Computed values

With DFT (LDA), we obtain for tetragonal LaCoAl$_6$ (P4/mmm) a DOS near E$_F$ (about ±0.2 eV) of 0.412 states/eV per atom. Calculations on tetragonal BaMg$_2$PtAu (I4mm) with optB88-vdW yield a DOS near E$_F$ (about ±0.2 eV) of 0.419 states/eV per atom. Calculations on ZrIr2 (Cmmm) with PBEsol+SOC yield a DOS near E$_F$ (about ±0.2 eV) of 0.643 states/eV per atom. Calculations on hexagonal ordered Hf$_{0.5}$Ti$_{0.5}$Pd$_2$Al (P$\bar{6}$m2) with DFT (r2SCAN) yield a DOS near E$_F$ (about ±0.2 eV) of 0.625 states/eV per atom. Calculations on NbCuNi6 (Cmmm) (-3% biaxial strain in the (001) plane, other dimensions held) with DFT (r2SCAN) yield a DOS near E$_F$ (about ±0.2 eV) of 0.899 states/eV per atom, an E(ε) − E(0) of 34.23 meV/atom and a mean in-plane stress (negative in compression) of -17.48 GPa. With hybrid DFT (HSE06), we obtain for tetragonal ordered Ge$_{0.5}$SiSn$_{0.5}$C (I$\bar{4}$m2) a DOS near E$_F$ (about ±0.2 eV) of 0.034 states/eV per atom. Calculations on Ti5Te (C2/m) with rev-vdW-DF2 yield a DOS near E$_F$ (about ±0.2 eV) of 1.216 states/eV per atom. Calculations on orthorhombic ordered PrZnAl$_2$Si$_{0.5}$Ge$_{0.5}$ (Amm2) with PBEsol+SOC yield a DOS near E$_F$ (about ±0.2 eV) of 1.597 states/eV per atom, a largest atomic spin magnetic moment of 1.978 Bohr magnetons and a largest single-atom μ$_{orb}$ (magnitude) of 1.592 Bohr magnetons. With DFT (PBEsol), we obtain for orthorhombic Ag$_3$Al$_5$ (Cmm2) a DOS near E$_F$ (about ±0.2 eV) of 0.358 states/eV per atom. With DFT (r2SCAN), we obtain for HfAg2Au (I4/mmm) (on the lattice of TiAg2Au) (remark: doubtful: it relaxed to a cell whose proportions differ from the given one's by over 8%) a DOS near E$_F$ (about ±0.2 eV) of 0.501 states/eV per atom and a mean Fermi velocity ⟨v$_F$⟩ of 4.694 10⁵ m/s. Calculations on orthorhombic ReRh$_2$ (Cmcm) ((010) in-plane biaxial strain of +1%) with BEEF-vdW yield a DOS near E$_F$ (about ±0.2 eV) of 0.712 states/eV per atom, an E(ε) − E(0) of 4.945 meV/atom and a mean in-plane stress (negative in compression) of 5.650 GPa. With DFT (PBEsol), we obtain for orthorhombic TiGe (Pnma) (with the lattice vectors of TiSi) a DOS near E$_F$ (about ±0.2 eV) of 0.265 states/eV per atom.